Simulation summary

We ran r2SCAN+U+rVV10 on KMgMnBr6 (P-31c) and found that its volume is 30.9 Å³/atom.